Computed values

formula, space group, method, result
Ni1 Pd2 Rh2, P-3m1, DFT (r2SCAN), "Drude plasma frequency 6.07 eV; Fermi velocity v_F (rms) 4.20 ×10⁵ m/s; product of resistivity and mean free path 6.63 ×10⁻¹⁶ Ω m²; ħω_p,min 4.63 eV; plasma frequency along the direction where it is highest 6.68 eV; best-axis ρλ 5.30 ×10⁻¹⁶ Ω m²"
Ba1 Mg2 P2, P-3m1, r²SCAN+rVV10, mean net atomic charge of Ba from Bader analysis 1.34 e; mean net atomic charge of Mg from Bader analysis 1.60 e; mean net atomic charge of P from Bader analysis -2.27 e